At the MS-B86bl level, Mg3PtPd2 (P4/mmm) (remark: doubtful: it includes the strain energy of another functional's geometry) shows a formation energy of -0.77 eV atom⁻¹.